Computed values

## Fm-3m CaF2(110) on P42/mnm MgF2(100)
r²SCAN+rVV10 with HSE06 band edges results
valence offset (film less substrate): -0.448 eV
conduction offset (film less substrate): -0.587 eV

## film of cubic PbTe(100) on tetragonal Rb2CaH4(001), fit 2
r²SCAN+rVV10 with HSE06 band edges results
valence offset (film less substrate): 1.48 eV
conduction offset (film less substrate): -2.57 eV